Relaxed structures from a DFT study of the reaction O-H* + ZnEt2 → O-ZnEt* + C2H6 (first ligand exchange) on 4H-SiC(0001), with one OH on each top Si atom

They can include metastable forms, forms that only their symmetry keeps from distorting, and reference structures, such as a clean host or a free molecule. Many lattices were held, and may come from another functional. Learned potentials proposed many of the starting structures, and made any amorphous part.

A slab (52 C, 34 H, 12 O, 48 Si and 1 Zn atoms), relaxed in r2SCAN+rVV10 with the first 36 atoms held:
147
Lattice="10.6518 0 0 -5.3259 9.2248 0 0 0 27.5" pbc="T T F"
H 0 0 6
H 5.326 0 6
H 2.663 1.538 6
H 7.989 1.538 6
H 0 3.075 6
H 5.326 3.075 6
H -2.663 4.613 6
H 2.663 4.613 6
H 0 6.15 6
H 5.326 6.15 6
H -2.663 7.688 6
H 2.663 7.688 6
C 0 0 7.098
C 5.326 0 7.098
C 2.663 1.537 7.098
C 7.989 1.537 7.098
C 0 3.075 7.098
C 5.326 3.075 7.098
C -2.663 4.612 7.098
C 2.663 4.612 7.098
C 0 6.15 7.098
C 5.326 6.15 7.098
C -2.663 7.687 7.098
C 2.663 7.687 7.098
Si 3.551 0 7.729
Si 8.877 0 7.729
Si 0.888 1.537 7.729
Si 6.214 1.537 7.729
Si -1.775 3.075 7.729
Si 3.551 3.075 7.729
Si 0.888 4.612 7.729
Si 6.213 4.612 7.729
Si -1.775 6.15 7.729
Si 3.551 6.15 7.729
Si -4.438 7.687 7.729
Si 0.888 7.687 7.729
C 3.55 0.001 9.616
C 8.877 0.001 9.615
C 0.888 1.536 9.615
C 6.214 1.536 9.616
C -1.775 3.076 9.615
C 3.55 3.076 9.616
C 0.888 4.612 9.616
C 6.214 4.611 9.616
C -1.775 6.151 9.616
C 3.551 6.151 9.615
C -4.438 7.686 9.616
C 0.888 7.686 9.616
Si 2.663 1.539 10.245
Si 7.989 1.539 10.244
Si 0 3.073 10.244
Si 5.326 3.073 10.244
Si -2.663 4.614 10.246
Si 2.663 4.614 10.245
Si 0 6.149 10.245
Si 5.326 6.148 10.245
Si -2.663 7.689 10.245
Si 2.663 7.688 10.244
Si -5.326 9.223 10.245
Si 0 9.223 10.246
C 2.663 1.542 12.127
C 7.989 1.542 12.125
C 0 3.071 12.126
C 5.326 3.071 12.126
C -2.663 4.617 12.128
C 2.663 4.617 12.127
C 0 6.146 12.128
C 5.326 6.145 12.127
C -2.663 7.691 12.128
C 2.664 7.691 12.125
C 0 9.22 12.128
C 5.326 9.221 12.127
Si 1.775 0.006 12.762
Si 7.103 0.006 12.759
Si 4.438 1.532 12.761
Si 9.764 1.531 12.762
Si 1.775 3.082 12.761
Si 7.101 3.08 12.761
Si -0.886 4.607 12.762
Si 4.438 4.606 12.762
Si -3.551 6.156 12.763
Si 1.775 6.156 12.763
Si -0.889 7.681 12.764
Si 4.438 7.681 12.761
C 7.108 0.016 14.647
C 1.781 0.016 14.654
C 4.443 1.522 14.653
C 9.769 1.521 14.653
C 1.78 3.093 14.652
C 7.105 3.09 14.65
C -0.881 4.597 14.651
C 4.443 4.595 14.652
C -3.546 6.166 14.655
C 1.78 6.167 14.655
C -0.884 7.671 14.658
C 4.444 7.671 14.651
Si 2.674 1.558 15.259
Si 8 1.556 15.263
Si 0.012 3.057 15.262
Si 5.338 3.057 15.264
Si -2.651 4.629 15.256
Si 2.675 4.632 15.262
Si 0.011 6.132 15.266
Si 5.336 6.13 15.262
Si -2.653 7.706 15.268
Si 2.676 7.708 15.261
Si -5.315 9.206 15.261
Si 0.014 9.207 15.254
O 2.774 1.635 16.909
O 8.107 1.626 16.912
O 0.116 2.982 16.912
O 5.449 2.993 16.914
O -2.529 4.685 16.9
O 2.778 4.704 16.912
O 0.108 6.06 16.918
O 5.424 6.06 16.91
O -2.58 7.786 16.924
O 2.779 7.786 16.91
O -5.209 9.129 16.912
O 0.154 9.147 16.897
H 1.974 2.006 17.319
H 7.306 1.981 17.33
H -0.686 2.617 17.322
H 4.647 2.646 17.339
H 1.979 5.069 17.327
H -0.682 5.666 17.326
H 4.625 5.684 17.315
H -3.387 8.184 17.296
H 1.982 8.166 17.315
H 4.644 8.757 17.322
H 7.325 5.003 17.354
H -0.65 8.89 17.375
H 3.855 0.658 18.978
H 6.788 5.888 19.098
H -1.398 4.986 19.162
H 6.374 0.255 19.26
Zn -1.391 7.463 19.77
C 4.268 0.146 19.856
H 6.987 4.342 19.922
C 7.273 5.4 19.95
C -1.854 5.595 19.951
C 5.728 0.562 20.087
H 5.83 1.649 20.185
H 3.653 0.498 20.698
H 6.816 5.831 20.846
H -1.431 5.217 20.89
H 6.138 0.12 20.999

A slab (52 C, 34 H, 12 O, 48 Si and 1 Zn atoms), relaxed in r2SCAN+rVV10 with the first 36 atoms held:
147
Lattice="10.6518 0 0 -5.3259 9.2248 0 0 0 27.5" pbc="T T F"
H 0 0 6
H 5.326 0 6
H 2.663 1.538 6
H 7.989 1.538 6
H 0 3.075 6
H 5.326 3.075 6
H -2.663 4.613 6
H 2.663 4.613 6
H 0 6.15 6
H 5.326 6.15 6
H -2.663 7.688 6
H 2.663 7.688 6
C 0 0 7.098
C 5.326 0 7.098
C 2.663 1.537 7.098
C 7.989 1.537 7.098
C 0 3.075 7.098
C 5.326 3.075 7.098
C -2.663 4.612 7.098
C 2.663 4.612 7.098
C 0 6.15 7.098
C 5.326 6.15 7.098
C -2.663 7.687 7.098
C 2.663 7.687 7.098
Si 3.551 0 7.729
Si 8.877 0 7.729
Si 0.888 1.537 7.729
Si 6.214 1.537 7.729
Si -1.775 3.075 7.729
Si 3.551 3.075 7.729
Si 0.888 4.612 7.729
Si 6.213 4.612 7.729
Si -1.775 6.15 7.729
Si 3.551 6.15 7.729
Si -4.438 7.687 7.729
Si 0.888 7.687 7.729
C 3.551 0.002 9.615
C 8.876 0.001 9.615
C 0.888 1.537 9.617
C 6.214 1.537 9.615
C -1.774 3.077 9.615
C 3.551 3.077 9.617
C 0.888 4.612 9.616
C 6.214 4.611 9.616
C -1.775 6.151 9.616
C 3.551 6.15 9.615
C -4.438 7.686 9.615
C 0.888 7.687 9.616
Si 5.326 0 10.245
Si 2.664 1.54 10.246
Si 7.99 1.54 10.243
Si 0.001 3.074 10.245
Si 5.326 3.072 10.246
Si -2.662 4.614 10.244
Si 2.663 4.615 10.246
Si 0 6.149 10.245
Si 5.326 6.148 10.243
Si -2.663 7.69 10.243
Si 2.663 7.688 10.244
Si 5.325 9.223 10.243
C 2.665 1.543 12.13
C 7.991 1.544 12.122
C 0.002 3.072 12.128
C 5.325 3.07 12.13
C -2.662 4.616 12.126
C 2.662 4.618 12.131
C 0 6.148 12.129
C 5.326 6.145 12.125
C -2.663 7.693 12.126
C 2.663 7.69 12.125
C 0.001 9.222 12.125
C 5.325 9.221 12.125
Si 1.774 0.009 12.756
Si 7.103 0.008 12.757
Si 4.441 1.528 12.772
Si 9.764 1.532 12.759
Si 1.777 3.082 12.765
Si 7.101 3.08 12.76
Si -0.887 4.608 12.759
Si 4.438 4.606 12.762
Si -3.551 6.155 12.755
Si 1.774 6.158 12.766
Si -0.886 7.687 12.761
Si 4.437 7.68 12.76
C 1.778 0.019 14.645
C 7.113 0.019 14.632
C -3.547 6.163 14.646
C -0.879 1.522 14.652
C 4.446 1.516 14.667
C 1.782 3.093 14.659
C 7.105 3.09 14.651
C -0.883 4.596 14.653
C 4.441 4.597 14.652
C 1.772 6.17 14.666
C -0.885 7.679 14.651
C 4.444 7.668 14.651
Si -2.657 7.708 15.229
Si 2.678 1.554 15.267
Si 8 1.55 15.254
Si 0.012 3.056 15.259
Si 5.335 3.054 15.264
Si -2.655 4.627 15.256
Si 2.674 4.635 15.264
Si -0.006 6.141 15.251
Si 5.337 6.129 15.259
Si 2.673 7.718 15.259
Si -5.315 9.204 15.257
Si 0.029 9.205 15.314
O 2.748 1.621 16.918
O 8.126 1.615 16.902
O 0.094 3.007 16.914
O 5.445 3.005 16.912
O -2.54 4.697 16.908
O 2.79 4.713 16.915
O -0.02 6.096 16.929
O 5.446 6.057 16.909
O -2.612 7.772 16.894
O 2.747 7.813 16.91
O -5.198 9.121 16.907
O 0.169 9.101 16.915
H 1.982 8.319 17.247
H 7.303 1.882 17.343
H 1.952 2.006 17.319
H -0.701 2.616 17.316
H 4.659 2.632 17.343
H 7.309 5.042 17.333
H -0.703 5.479 17.258
H 4.656 5.668 17.321
H -3.427 8.137 17.287
H 4.652 8.762 17.322
H 2.017 5.102 17.35
Zn -0.794 8.047 18.116
H 4.202 1.506 19.02
H 6.547 2.564 19.277
H -3.426 6.999 19.396
H 6.515 0.838 19.665
C -1.339 7.45 19.873
C 6.138 1.821 19.968
C 4.615 1.858 19.971
H -1.054 6.397 19.995
H -3.168 8.651 19.952
H 4.242 2.872 20.144
C -2.846 7.613 20.094
H -0.782 7.999 20.64
H 4.198 1.218 20.753
H 6.544 2.041 20.959
H -3.151 7.32 21.106

A slab (52 C, 34 H, 12 O, 48 Si and 1 Zn atoms), relaxed in r2SCAN+rVV10 with the first 36 atoms held:
147
Lattice="10.6518 0 0 -5.3259 9.2248 0 0 0 27.5" pbc="T T F"
H 0 0 6
H 5.326 0 6
H 2.663 1.538 6
H 7.989 1.538 6
H 0 3.075 6
H 5.326 3.075 6
H -2.663 4.613 6
H 2.663 4.613 6
H 0 6.15 6
H 5.326 6.15 6
H -2.663 7.688 6
H 2.663 7.688 6
C 0 0 7.098
C 5.326 0 7.098
C 2.663 1.537 7.098
C 7.989 1.537 7.098
C 0 3.075 7.098
C 5.326 3.075 7.098
C -2.663 4.612 7.098
C 2.663 4.612 7.098
C 0 6.15 7.098
C 5.326 6.15 7.098
C -2.663 7.687 7.098
C 2.663 7.687 7.098
Si 3.551 0 7.729
Si 8.877 0 7.729
Si 0.888 1.537 7.729
Si 6.214 1.537 7.729
Si -1.775 3.075 7.729
Si 3.551 3.075 7.729
Si 0.888 4.612 7.729
Si 6.213 4.612 7.729
Si -1.775 6.15 7.729
Si 3.551 6.15 7.729
Si -4.438 7.687 7.729
Si 0.888 7.687 7.729
C 3.551 0.002 9.616
C 8.877 0.001 9.616
C 0.888 1.537 9.616
C 6.214 1.536 9.616
C -1.776 3.076 9.616
C 3.55 3.076 9.616
C 0.887 4.611 9.616
C 6.213 4.612 9.615
C -1.776 6.151 9.615
C 3.55 6.151 9.616
C -4.438 7.687 9.616
C 0.888 7.686 9.616
Si 2.663 1.539 10.245
Si 7.989 1.539 10.245
Si 0 3.073 10.244
Si 5.326 3.073 10.243
Si -2.663 4.614 10.244
Si 2.663 4.614 10.245
Si -0.001 6.149 10.244
Si 5.326 6.149 10.243
Si -2.663 7.69 10.245
Si 2.663 7.689 10.245
Si -5.326 9.224 10.245
Si 0 9.223 10.246
C 2.663 1.542 12.128
C 7.989 1.541 12.127
C 0 3.07 12.126
C 5.326 3.07 12.125
C -2.664 4.617 12.126
C 2.663 4.617 12.128
C -0.001 6.146 12.126
C 5.325 6.147 12.125
C -2.663 7.693 12.127
C 2.662 7.692 12.128
C -0.001 9.22 12.129
C 5.326 9.221 12.128
Si 1.775 0.007 12.763
Si 7.101 0.006 12.763
Si 4.438 1.531 12.763
Si 9.764 1.532 12.762
Si 1.775 3.081 12.761
Si 7.1 3.081 12.759
Si -0.887 4.606 12.76
Si 4.441 4.606 12.758
Si -3.552 6.158 12.759
Si 1.774 6.157 12.762
Si -0.888 7.681 12.764
Si 4.438 7.681 12.763
C 7.105 3.091 14.649
C -0.883 4.594 14.65
C 4.447 4.596 14.646
C -3.548 6.17 14.648
C 1.781 0.018 14.655
C 7.106 0.018 14.655
C 4.443 1.52 14.656
C 9.77 1.521 14.654
C 1.78 3.092 14.654
C 1.778 6.169 14.653
C -0.882 7.669 14.657
C 4.442 7.67 14.655
Si 2.679 4.634 15.248
Si 2.675 1.557 15.265
Si 8.001 1.559 15.262
Si 0.011 3.057 15.263
Si 5.338 3.056 15.263
Si -2.655 4.634 15.25
Si 0.011 6.127 15.266
Si 5.337 6.13 15.264
Si -2.652 7.707 15.263
Si 2.674 7.708 15.265
Si -5.314 9.205 15.265
Si 0.012 9.204 15.266
O 2.782 1.629 16.914
O 8.108 1.64 16.912
O 0.098 2.977 16.92
O 5.448 2.985 16.911
O -2.547 4.714 16.894
O 2.808 4.708 16.89
O 0.1 6.034 16.919
O 5.447 6.056 16.912
O -2.547 7.779 16.912
O 2.772 7.785 16.914
O -5.212 9.132 16.915
O 0.119 9.125 16.915
H 1.981 1.98 17.337
H 7.31 2.008 17.328
H -0.713 2.601 17.307
H 4.648 2.629 17.333
H 2.017 5.045 17.339
H 7.315 5.083 17.324
H -0.715 5.668 17.307
H 4.654 5.683 17.334
H -3.35 8.132 17.33
H 1.976 8.166 17.322
H -0.682 8.766 17.331
H 4.644 8.757 17.327
H -1.979 3.584 19.03
H 2.8 3.508 19.079
H -1.891 6.148 19.121
H 2.792 6.077 19.174
Zn 0.406 4.064 19.738
C -1.525 4.112 19.875
C 2.337 4.052 19.909
C 2.973 5.443 20.049
C -2.119 5.523 19.991
H 7.44 5.502 20.087
H 4.06 5.387 20.183
H -1.792 3.53 20.768
H 2.556 3.462 20.81
H 2.574 5.984 20.913
H -1.734 6.054 20.867

A slab (52 C, 34 H, 12 O, 48 Si and 1 Zn atoms), relaxed in r2SCAN+rVV10 with the first 36 atoms held:
147
Lattice="10.6518 0 0 -5.3259 9.2248 0 0 0 27.5" pbc="T T F"
H 0 0 6
H 5.326 0 6
H 2.663 1.538 6
H 7.989 1.538 6
H 0 3.075 6
H 5.326 3.075 6
H -2.663 4.613 6
H 2.663 4.613 6
H 0 6.15 6
H 5.326 6.15 6
H -2.663 7.688 6
H 2.663 7.688 6
C 0 0 7.098
C 5.326 0 7.098
C 2.663 1.537 7.098
C 7.989 1.537 7.098
C 0 3.075 7.098
C 5.326 3.075 7.098
C -2.663 4.612 7.098
C 2.663 4.612 7.098
C 0 6.15 7.098
C 5.326 6.15 7.098
C -2.663 7.687 7.098
C 2.663 7.687 7.098
Si 3.551 0 7.729
Si 8.877 0 7.729
Si 0.888 1.537 7.729
Si 6.214 1.537 7.729
Si -1.775 3.075 7.729
Si 3.551 3.075 7.729
Si 0.888 4.612 7.729
Si 6.213 4.612 7.729
Si -1.775 6.15 7.729
Si 3.551 6.15 7.729
Si -4.438 7.687 7.729
Si 0.888 7.687 7.729
C 3.551 0.001 9.616
C 8.877 0.001 9.616
C 0.888 1.536 9.616
C 6.214 1.536 9.616
C -1.775 3.076 9.616
C 3.551 3.076 9.616
C 0.888 4.611 9.616
C 6.214 4.611 9.616
C -1.775 6.151 9.616
C 3.551 6.151 9.616
C -4.438 7.686 9.616
C 0.888 7.686 9.616
Si 2.663 1.539 10.245
Si 7.989 1.539 10.245
Si 0 3.073 10.244
Si 5.326 3.073 10.244
Si -2.663 4.614 10.245
Si 2.663 4.614 10.245
Si 0 6.148 10.244
Si 5.326 6.149 10.244
Si -2.663 7.689 10.245
Si 2.663 7.689 10.244
Si -5.326 9.223 10.245
Si 0 9.223 10.245
C 2.663 1.542 12.127
C 7.99 1.542 12.127
C 0 3.071 12.127
C 5.326 3.07 12.125
C -2.662 4.617 12.127
C 2.663 4.617 12.127
C 0 6.146 12.127
C 5.326 6.146 12.126
C -2.662 7.692 12.127
C 2.663 7.692 12.127
C 0 9.22 12.128
C 5.326 9.22 12.128
Si 1.776 0.006 12.762
Si 7.102 0.007 12.762
Si 4.439 1.531 12.762
Si 9.765 1.531 12.762
Si 1.775 3.081 12.76
Si 7.101 3.082 12.76
Si -0.887 4.606 12.762
Si 4.44 4.606 12.759
Si -3.551 6.157 12.76
Si 1.775 6.158 12.76
Si -0.887 7.681 12.763
Si 4.439 7.681 12.762
C 7.106 3.093 14.65
C 4.446 4.595 14.648
C 1.78 6.169 14.65
C 1.781 0.017 14.654
C 7.108 0.018 14.653
C 4.445 1.52 14.653
C 9.771 1.521 14.654
C 1.781 3.091 14.652
C -0.882 4.595 14.655
C -3.546 6.169 14.65
C -0.881 7.67 14.656
C 4.444 7.67 14.655
Si 2.677 4.634 15.248
Si 2.677 1.557 15.261
Si 8.001 1.559 15.26
Si 0.014 3.055 15.263
Si 5.339 3.056 15.262
Si -2.653 4.633 15.256
Si 0.013 6.129 15.265
Si 5.338 6.129 15.263
Si -2.651 7.707 15.263
Si 2.675 7.708 15.263
Si -5.314 9.205 15.264
Si 0.013 9.205 15.263
O 2.782 1.628 16.91
O 8.112 1.637 16.907
O 0.116 2.977 16.917
O 5.448 2.986 16.911
O -2.555 4.713 16.904
O 2.787 4.715 16.891
O 0.118 6.047 16.916
O 5.447 6.055 16.911
O -2.544 7.78 16.912
O 2.774 7.784 16.913
O -5.213 9.13 16.914
O 0.119 9.131 16.912
H 1.982 1.988 17.326
H 7.321 2.007 17.333
H -0.696 2.627 17.324
H 4.654 2.62 17.333
H 1.996 5.09 17.311
H 7.295 5.076 17.316
H -0.692 5.697 17.325
H 4.655 5.684 17.336
H -3.347 8.137 17.327
H 1.98 8.169 17.321
H -0.682 8.771 17.327
H 4.642 8.752 17.322
H 3.102 3.324 19.011
H -1.579 4.067 19.048
H 9.376 1.52 19.28
H 3.028 5.889 19.253
C -1.146 3.613 19.947
Zn 0.782 3.754 19.86
C 2.718 3.813 19.912
H 4.435 5.172 20.035
H 7.922 2.096 20.084
C 9.018 2.164 20.09
C 3.337 5.209 20.053
H 3.035 3.183 20.754
H -1.511 4.212 20.79
H 9.361 1.713 21.027
H 3.051 5.684 20.996

A slab (52 C, 34 H, 12 O, 48 Si and 1 Zn atoms), relaxed in r2SCAN+rVV10 with the first 36 atoms held:
147
Lattice="10.6518 0 0 -5.3259 9.2248 0 0 0 27.5" pbc="T T F"
H 0 0 6
H 5.326 0 6
H 2.663 1.538 6
H 7.989 1.538 6
H 0 3.075 6
H 5.326 3.075 6
H -2.663 4.613 6
H 2.663 4.613 6
H 0 6.15 6
H 5.326 6.15 6
H -2.663 7.688 6
H 2.663 7.688 6
C 0 0 7.098
C 5.326 0 7.098
C 2.663 1.537 7.098
C 7.989 1.537 7.098
C 0 3.075 7.098
C 5.326 3.075 7.098
C -2.663 4.612 7.098
C 2.663 4.612 7.098
C 0 6.15 7.098
C 5.326 6.15 7.098
C -2.663 7.687 7.098
C 2.663 7.687 7.098
Si 3.551 0 7.729
Si 8.877 0 7.729
Si 0.888 1.537 7.729
Si 6.214 1.537 7.729
Si -1.775 3.075 7.729
Si 3.551 3.075 7.729
Si 0.888 4.612 7.729
Si 6.213 4.612 7.729
Si -1.775 6.15 7.729
Si 3.551 6.15 7.729
Si -4.438 7.687 7.729
Si 0.888 7.687 7.729
C 3.55 0.001 9.616
C 8.877 0.001 9.615
C 0.888 1.537 9.615
C 6.213 1.537 9.616
C -1.775 3.077 9.616
C 3.55 3.076 9.616
C 0.888 4.612 9.616
C 6.214 4.611 9.616
C -1.775 6.151 9.616
C 3.551 6.15 9.616
C -4.438 7.686 9.616
C 0.887 7.687 9.615
Si 0.001 0 10.244
Si 5.325 -0.001 10.244
Si 2.663 1.539 10.245
Si 7.988 1.54 10.243
Si 0 3.074 10.244
Si 5.325 3.073 10.245
Si -2.663 4.615 10.246
Si 2.663 4.614 10.246
Si 0.001 6.149 10.244
Si 5.327 6.148 10.245
Si -2.663 7.688 10.245
Si 2.663 7.689 10.242
C 2.663 1.541 12.129
C 7.988 1.543 12.124
C 0.001 3.072 12.125
C 5.324 3.071 12.13
C -2.664 4.617 12.131
C 2.663 4.617 12.13
C 0.001 6.147 12.126
C 5.327 6.146 12.129
C -2.663 7.689 12.129
C 2.663 7.691 12.123
C -5.325 9.223 12.125
C -0.001 9.222 12.125
Si 1.776 0.004 12.762
Si 7.101 0.005 12.756
Si 4.438 1.531 12.763
Si 9.762 1.534 12.759
Si 1.775 3.081 12.762
Si 7.1 3.081 12.762
Si -0.886 4.608 12.76
Si 4.438 4.608 12.765
Si -3.552 6.155 12.768
Si 1.775 6.157 12.762
Si -0.887 7.682 12.76
Si 4.438 7.684 12.755
C 7.106 0.012 14.642
C 9.763 1.527 14.648
C -0.881 4.597 14.646
C -0.882 7.674 14.648
C 4.443 7.679 14.639
C 1.782 0.009 14.654
C 4.439 1.521 14.659
C 1.779 3.091 14.654
C 7.102 3.089 14.654
C 4.442 4.6 14.659
C -3.551 6.161 14.671
C 1.778 6.167 14.657
Si 2.667 1.554 15.262
Si 7.993 1.551 15.26
Si 0.009 3.057 15.265
Si 5.334 3.057 15.264
Si -2.647 4.622 15.263
Si 2.671 4.631 15.266
Si 0.006 6.132 15.26
Si 5.325 6.144 15.264
Si -2.654 7.695 15.265
Si 2.671 7.703 15.258
Si 0.009 9.211 15.261
Si 5.329 9.216 15.252
O 10.557 0.025 16.891
O 2.749 1.61 16.914
O 8.073 1.593 16.911
O 0.124 2.985 16.913
O 5.436 2.992 16.913
O -2.467 4.654 16.899
O 2.772 4.702 16.916
O 0.095 6.068 16.911
O 5.362 6.111 16.924
O -2.678 7.684 16.925
O 2.625 7.713 16.911
O -0.034 9.206 16.914
H 1.966 2.034 17.307
H 7.282 1.982 17.319
H -0.644 2.569 17.337
H 4.664 2.578 17.332
H 1.995 5.117 17.327
H -0.687 5.645 17.304
H 4.572 5.675 17.291
H -2.089 8.349 17.318
H 3.245 8.349 17.304
H 0.597 8.584 17.312
H -4.796 8.721 17.412
H 7.419 4.873 17.452
H 1.504 0.216 18.936
H 6.349 4.279 18.945
Zn 6.636 6.844 19.182
H 4.292 9.136 19.222
H 7.942 4.668 19.579
C 6.883 4.953 19.629
C -4.248 8.731 19.656
C 4.99 9.161 20.064
H -0.357 0.961 20.456
H -3.587 8.814 20.533
H 4.579 8.511 20.841
C 6.364 4.724 21.058
H 5.298 4.956 21.147
H 6.493 3.685 21.383
H 6.886 5.354 21.786

A slab (52 C, 34 H, 12 O, 48 Si and 1 Zn atoms), relaxed in r2SCAN+rVV10 with the first 36 atoms held:
147
Lattice="10.6518 0 0 -5.3259 9.2248 0 0 0 27.5" pbc="T T F"
H 0 0 6
H 5.326 0 6
H 2.663 1.538 6
H 7.989 1.538 6
H 0 3.075 6
H 5.326 3.075 6
H -2.663 4.613 6
H 2.663 4.613 6
H 0 6.15 6
H 5.326 6.15 6
H -2.663 7.688 6
H 2.663 7.688 6
C 0 0 7.098
C 5.326 0 7.098
C 2.663 1.537 7.098
C 7.989 1.537 7.098
C 0 3.075 7.098
C 5.326 3.075 7.098
C -2.663 4.612 7.098
C 2.663 4.612 7.098
C 0 6.15 7.098
C 5.326 6.15 7.098
C -2.663 7.687 7.098
C 2.663 7.687 7.098
Si 3.551 0 7.729
Si 8.876 0 7.729
Si 0.888 1.537 7.729
Si 6.214 1.537 7.729
Si -1.775 3.075 7.729
Si 3.551 3.075 7.729
Si 0.888 4.612 7.729
Si 6.214 4.612 7.729
Si -1.775 6.15 7.729
Si 3.551 6.15 7.729
Si -4.438 7.687 7.729
Si 0.888 7.687 7.729
C 3.551 0.001 9.616
C 8.877 0.001 9.616
C 0.888 1.536 9.616
C 6.214 1.536 9.616
C -1.775 3.076 9.617
C 3.551 3.076 9.616
C 0.888 4.611 9.616
C 6.214 4.611 9.616
C -1.775 6.151 9.616
C 3.551 6.151 9.616
C -4.438 7.686 9.616
C 0.888 7.686 9.616
Si 2.663 1.539 10.244
Si 7.989 1.539 10.245
Si 0 3.073 10.245
Si 5.327 3.073 10.245
Si -2.663 4.614 10.246
Si 2.664 4.614 10.245
Si 0 6.148 10.244
Si 5.327 6.148 10.245
Si -2.663 7.688 10.245
Si 2.663 7.689 10.244
Si -5.326 9.223 10.245
Si 0 9.223 10.245
C 2.664 1.542 12.126
C 7.99 1.542 12.128
C 0 3.071 12.128
C 5.327 3.07 12.128
C -2.663 4.617 12.129
C 2.664 4.617 12.127
C 0.001 6.145 12.126
C 5.326 6.146 12.128
C -2.662 7.691 12.128
C 2.663 7.692 12.126
C 0 9.22 12.127
C 5.327 9.221 12.127
Si 1.777 0.007 12.76
Si 7.102 0.007 12.761
Si 4.439 1.531 12.761
Si 9.765 1.531 12.762
Si 1.776 3.081 12.761
Si 7.102 3.081 12.763
Si -0.887 4.606 12.762
Si 4.439 4.606 12.762
Si -3.551 6.156 12.765
Si 1.776 6.156 12.76
Si -0.886 7.681 12.76
Si 4.438 7.682 12.76
C 1.783 0.017 14.65
C 1.781 6.166 14.65
C 7.107 0.018 14.652
C 4.444 1.52 14.653
C 9.771 1.521 14.655
C 1.781 3.092 14.652
C 7.108 3.091 14.656
C -0.883 4.596 14.653
C 4.445 4.596 14.652
C -3.546 6.168 14.66
C -0.88 7.67 14.65
C 4.443 7.673 14.65
Si 2.675 1.558 15.262
Si 8.003 1.556 15.265
Si 0.013 3.057 15.263
Si 5.338 3.055 15.261
Si -2.65 4.631 15.266
Si 2.676 4.633 15.259
Si 0.013 6.13 15.262
Si 5.334 6.134 15.263
Si -2.647 7.709 15.258
Si 2.673 7.707 15.259
Si -5.311 9.205 15.257
Si 0.013 9.205 15.261
O 2.774 1.637 16.912
O 8.115 1.623 16.914
O 0.125 2.99 16.911
O 5.439 2.978 16.91
O -2.529 4.695 16.913
O 2.78 4.711 16.91
O 0.118 6.057 16.911
O 5.403 6.062 16.915
O -2.535 7.796 16.906
O 2.764 7.773 16.907
O -5.186 9.128 16.905
O 0.117 9.129 16.91
H 1.981 2.03 17.314
H 7.316 1.974 17.34
H -0.676 2.646 17.34
H 4.642 2.604 17.321
H 1.983 5.09 17.318
H -0.677 5.681 17.325
H 4.595 5.671 17.29
H 1.959 8.136 17.313
H -3.331 8.174 17.314
H -0.682 8.755 17.32
H 7.324 5.011 17.365
H 4.653 8.837 17.351
H 5.848 4.569 19.041
H 0.223 1.353 19.086
H -2.998 6.403 19.078
H 3.567 8.93 19.087
H 7.272 4.064 19.941
C 6.453 4.795 19.925
C 6.974 6.239 19.924
Zn 5.592 7.594 19.855
C 4.271 9.011 19.924
C -0.423 1.185 19.953
H 9.473 1.98 19.952
H 0.194 1.333 20.844
H 5.827 4.59 20.798
H -3.073 6.414 20.823
H 3.659 8.859 20.824
